DFT results

Within RPBE on r²SCAN+rVV10 geometries, a short-circuited TiN(111)/Al₀.₆₇Sc₀.₃₃N(0001)/TiN(111) capacitor with a wurtzite film and Ti-terminated electrodes (8 cation planes thick, ordered alloy with zigzag chains of the rarer cation, rock-salt TiN strained to fit the film, abrupt single-domain model, with 1/3 H added for each outermost cation at its top interface) (remark: not checked against measurements; the electrode is strained by up to 5.6%) is found to have an interface-averaged electron Schottky barrier in the up-polarized state minus that in the down-polarized state of -0.17 eV and an energy difference between polarization states (up minus down) of -0.40 J m-2.